Computed values

When AgAlSiSe4 (space group I-4) is calculated with r2SCAN, the net magnetization is 0.00 Bohr magnetons per atom.
We ran r2SCAN on Sc3Cu2Ga (space group P-3m1) and found that its net magnetization is 0.00 Bohr magnetons per atom.